Calculated properties

Within PBEsol ΔSCF on r2SCAN+rVV10 geometries, a surface Pt atom (bonded to 11 Pt, and to Al of the adsorbate; 2.2 Å below the adsorbate-free surface's top heavy atom; one of 3 alike) beside the adsorbed product of the step AlMe2* → AlMe* + Me* (earlier: AlMe3 monomer dissociates at its bond to Me) on bare Pt(111) (coverage 0.94 per nm²) (remark: its lab check passed, but had no case like this; one Me had left the Al atom beforehand, which the equation doesn't show; the program warned about the relaxation's electronic state; the product may have lower forms) is found to have a Pt 4f7/2 BE (vs. EF, one-point calibration to experiment) of 71.10 eV and a ΔBE(Pt 4f7/2) vs. the substrate peak of 0.04 eV.

Within CCSD(T)//ωB97X-D3(BJ), the gas-phase ion-pair formation e⁻ + GaMe2(SiCl3) → GaMe2⁺ + SiCl3⁻ + e⁻ (remark: not checked against measurements) is found to have a thermodynamic energy threshold E_thr at 0 K of 6.22 eV.

one Si guest atom on free-standing monolayer h-BN with a double vacancy (two neighbouring atoms removed) was studied in r2SCAN+rVV10 (remark: r2SCAN+rVV10 missed the one such barrier measured), where its TS energy for crossing the sheet (free-atom reference) equals -8.61 eV and its energy relative to an adatom on the pristine sheet, at the transition state for passing through equals -7.86 eV.

Within rev-vdW-DF2, Al(acac)(CH₃)/Rh(100) (acac: acetylacetonate) (remark: this method missed its lab check) is found to have a formation energy relative to Al(s), CH₄(g), H₂O(g) and H₂(g) of 1.38 eV.

the inward P diffusion step at the IrAl(110) surface terminated by Al and Ir (2.0 phosphorus atoms per square nanometre, from its most stable site on the surface to its most stable site 2.15 to 4.3 Å down) was studied in BEEF-vdW on rescaled rev-vdW-DF2 geometries (remark: not checked against measurements; a whole plane shifted sideways, so it may depend on the slab's size; a lower route may have been missed; the saddle leads to a state with a displaced host atom), where its overall classical barrier height (ZPE excluded) equals 5.88 eV.

Within GGA-PBEsol, the band of the Si-H stretch of SiH bonded to Ge and two Si (one mode per cell) at the reacting site after the step B2H6(g) → BH3* + BH3(g) (at two bonded surface atoms (bare Ge and bare Ge)) on otherwise H-covered Si(110) (1.3 nm² cell) (remark: the product may have lower forms) is found to have a harmonic frequency of 2084 cm-1.

a cluster of 2 niobium atoms on hydroxylated monoclinic HfO₂(1̄11) with terminal and bridging OH densities of 2.3 and 2.3 per nm² (minimum-energy configuration found, non-reacted with the surface) was studied in rev-vdW-DF2 (remark: the same calculation in r2SCAN+rVV10 missed its lab check; rests on an intact structure that is metastable against reacting with the surface; the program warned about an electronic state), where its mean adsorption energy per atom relative to free atoms (positive = exothermic) equals 4.32 eV.

the aqueous cleavage of the Si-N bond of Si(NHSiH3)(NH2)2-NH2 (a cluster model of silicon nitride) by HF with HCl (3 further explicit waters, etchant at 1 mol/L, its parts already together, associative path) was studied in ωB97M-V/SMD//B3LYP-D4 (remark: this method missed its lab check), where its G(reactant complex) − G(separated reactants) at 25 °C equals -37.8 kJ/mol, its ΔG_TS1 relative to the sum of the isolated reactants (Si–O bond making, T = 25 °C) equals -23.3 kJ/mol, its free-energy difference at 25 °C (first intermediate, an adduct, minus separated reactants) equals -47.6 kJ/mol, its Gibbs free energy change from the separated reactants to the second intermediate, an adduct, at 25 °C equals -51.8 kJ/mol, its G_rel of the 3rd intermediate (adduct, T = 25 °C, zero at isolated reactants) equals -90.0 kJ/mol and its Gibbs free energy of the fourth intermediate (adduct) relative to the separated reactants at 25 °C equals -90.0 kJ/mol.

an extra hydrogen atom in an interstitial position near the boundary between Al₂O₃ (amorphous) and MoS₂ (monolayer) (depth 0.4 Å in 1L-MoS₂ (from interface 2), 1 O neighbours at q = +1, 1 Al neighbours at q = -1) was studied in HSE06+D3(BJ) (remark: one site in one model; not converged with the cell's size; its depth differs with its charge; this method missed its lab check), where its U_eff (q = 0) equals -2.99 eV.

Within r2SCAN+rVV10, C2H6 adsorbed on bare AlN(10-10) (coverage 1.08 per nm², intact) is found to have an adsorption-induced deformation energy of the surface of 0.03 eV, an E_def(adsorbate) of 0.10 eV, a ΔE_int of the deformed adsorbate and slab of -0.64 eV and a change in nonlocal dispersion energy on adsorption of -0.21 eV.

Within optB88-vdW//rev-vdW-DF2, the reaction Ti(N(CH3)2)2Cl2* → Ti(CH3NCH2)(N(CH3)2)Cl2* + H* on Si-terminated C54-TiSi2(111) precovered with 8.8 Cl per nm² (slab cell with a surface area of 1.36 nm²) (remark: the same calculation in rev-vdW-DF2 missed its lab check on clean surfaces' barriers; the barrier may be too high, as the path starts above the reactants' lowest state; the surface itself rearranges; counts from the reactant's rearranged layer; the top may be too high, as its layer is in a higher form than the reactant's; the search may have missed a lower arrangement of the layer; may include a further rebuilding of the surface; it binds differently on the clean surface) is found to have a ΔΔE_TS (covered − clean, each vs. gas phase) of 1.18 eV.

Within r2SCAN+rVV10, a surface O atom (bonded to 2 Al, and to Al of the adsorbate; accepting an H bond from O; level with the adsorbate-free surface's top heavy atom) beside the adsorbed product of the step O-AlMe2* → O-Al(CH2)* + CH4 (earlier: AlMe3 monomer binds at O-H and loses Me as CH4) on hydroxylated α-Al2O3(0001), with 15.3 bridging OH per nm² (coverage 0.73 per nm²) (remark: the product may have lower forms) is found to have a d_min(O–Al) of 1.79 Å, a maximum O–Al bond length of 1.92 Å, an O–Al(ads) bond length of 1.81 Å and a length of the hydrogen bond accepted from oxygen, measured between H and the acceptor of 2.14 Å.

the reaction TiCl4(g) + 7/4 N2H4(g) → TiN(s) + 3/4 N2(g) + 4 HCl(g) + NH3(g) was studied in optB88-vdW//rev-vdW-DF2 (remark: this method missed its lab check, putting depositions too far uphill), where its E_elec(products) − E_elec(reactants) equals -0.16 eV, its free energy of reaction, ΔGr, at 200 °C and a partial pressure of 1 bar for each gas equals -2.48 eV, its free energy of reaction, ΔGr, at 300 °C and a partial pressure of 1 bar for each gas equals -2.86 eV and its free energy of reaction, ΔGr, at 400 °C and a partial pressure of 1 bar for each gas equals -3.24 eV.

A Ga atom (bonded to 5 O at 1.79 to 2.13 Å) in amorphous form of Ga₂O₃ (non-defective cell, melt-quench realization 7) was studied in HSE06 on r2SCAN geometries (remark: such values missed their lab check; a learned potential made the glass), where its quadrupole interaction constant C_Q of the ⁷¹Ga nucleus equals -33.9 MHz.

Intact adsorbed BF3 on dimer-reconstructed Si₀.₅Ge₀.₅(100) bearing OH on Si and H on Ge in all dimers, in an alternating left-right pattern along the row (surface concentration Γ = 0.82 nm⁻²) was studied in r2SCAN on r2SCAN+rVV10 geometries (remark: one random arrangement of the alloy), where its adsorbate-induced VL shift vs. the surface before adsorption equals 0.56 eV.

Within B3LYP-D4/C-PCM with no outer waters, [Fe(NO₃)(OH)(H₂O)₄] dissolved in water (octahedral, quintet, ligand bound by 1 O; ligand, in any protonation state: nitrate) is found to have an oxygen–hydrogen bond length for the most positive hydrogen of 0.971 Å, a vibrational zero-point energy of 328.0 kJ/mol and an iron coordination number (CN) of 6.

Within harmonic transition-state theory on RPBE//rev-vdW-DF2, the reaction Al(C2H5)2(dmap)* → Al(C2H5)2* + dmap* on Al-terminated NiAl(100) (dmap: 1-dimethylamino-2-propoxide) is found to have a log10(kf/s⁻¹) at 200 °C of 10.6, a log10(kf/s⁻¹) at 300 °C of 11.1, a log10(kf/s⁻¹) at 400 °C of 11.4, a log10 of the reverse rate constant in s⁻¹ at 300 °C, per site at unit coverages of 4.8 and a log10 of the reactive uptake coefficient per gas-surface collision at T = 300 °C of -5.2.

the isolated Bi adatom on Cu(111) at an A step (square microfacet) was studied in transition-state theory on r2SCAN+rVV10 (remark: this method missed its lab check on barriers), where its k_hop,down per path (T = 25 °C) equals 27 s⁻¹, its k_hop,down per path (T = 100 °C) equals 3500 s⁻¹, its k_hop,down per path (T = 250 °C) equals 910000 s⁻¹ and its k_hop,down per path (T = 400 °C) equals 2e+07 s⁻¹.

Y on La's site next to a vacancy of O in hexagonal La2O3 (P-3m1) (charge +1, spin 1/2, on the O site with 6 La at a mean 2.73 Å, about Cs symmetry) was studied in DD-PBE0 on HSE06 geometries, where its total spin population on the La atoms equals 0.62 electrons, its total spin population on the O atoms equals 0.28 electrons and its total spin population on the Y atoms equals 0.11 electrons.

Within r2SCAN+rVV10//rev-vdW-DF2, the reaction Mo(PhMe)2(g) + 20 CH3CH(CH3)OH(g) → Mo(s) + 20 CH3C(CH3)O(g) + 14 CH4(g) (remark: this method missed its lab check, putting depositions too far uphill) is found to have an E_elec(products) − E_elec(reactants) of 0.05 eV, a free energy of reaction, ΔGr, at 200 °C and a partial pressure of 1 bar for each gas of -12.72 eV, a free energy of reaction, ΔGr, at 300 °C and a partial pressure of 1 bar for each gas of -14.98 eV and a free energy of reaction, ΔGr, at 400 °C and a partial pressure of 1 bar for each gas of -17.23 eV.

Within HSE, a complex of a sodium interstitial and oxygen-site sulfur (Naᵢ–S_O) in α-quartz silica (charge 0, spin 1/2, about C1 symmetry, nucleus: O with 2 Si at 1.59 to 1.69 Å, 1.69 Å from the atom with the most spin) is found to have a p-orbital spin population in the atom's PAW sphere of 0.053 electrons.

Within r2SCAN molecular dynamics, one impact of a neutral 5 eV H atom on pristine amorphous InGaZnO₄ surface (normally incident, aim offset 0.1 Å from the highest In atom, line passing O (at the top) at 1.69 Å and In (1.2 Å below the top) at 0.10 Å, slab 0 K) (remark: one trajectory, not a mean; a learned potential made the glass) is found to have a maximum depth d_max of H below the topmost host atom (negative above it) of 0.01 Å, a distance of closest approach between the projectile and any Ga atom of 3.13 Å, a distance of closest approach between the projectile and any In atom of 1.18 Å, a distance of closest approach between the projectile and any O atom of 1.70 Å, a largest kinetic energy acquired by a recoiling O atom of the target of 0.11 eV and a largest kinetic energy acquired by a recoiling In atom of the target of 0.17 eV.

Within r2SCAN+rVV10, a short-circuited Rh(001)/PbZr₀.₅Ti₀.₅O₃(001)/Rh(001) capacitor with a tetragonal P4mm film (16 cation planes thick, ending in (Zr,Ti)O2 below and PbO above, ordered alloy, fcc Rh strained to fit the film, single domain, polarized toward the top interface, planes counted from the interface that the polarization points away from) (remark: not checked against measurements; the electrode is strained by up to 6.0%) is found to have an average atoms-in-molecules (AIM) charge per cation in cation layer 7 of 2.46 e, an average atoms-in-molecules (AIM) charge per cation in cation layer 8 of 1.40 e, an average atoms-in-molecules (AIM) charge per cation in cation layer 9 of 2.46 e, an average atoms-in-molecules (AIM) charge per cation in cation layer 10 of 1.40 e, an average atoms-in-molecules (AIM) charge per cation in cation layer 11 of 2.46 e and an average atoms-in-molecules (AIM) charge per cation in cation layer 12 of 1.40 e.

An ordered monolayer of the phosphonic acid C4H11O3P (R-PO(OH)2 → RPO3H* + ½ H2, R = butyl) on bare CoSi2(111), ending in a Si-Co-Si trilayer (coverage 3.28 molecules nm⁻², 2 per surface cell) was studied in BEEF-vdW on rev-vdW-DF2 geometries (remark: this kind of calculation missed its lab check; such changes were mostly too negative; a proton has passed between the heads, so the equation gives their average form; includes a rearrangement of the surface), where its work function shift relative to the uncoated surface equals -2.53 eV.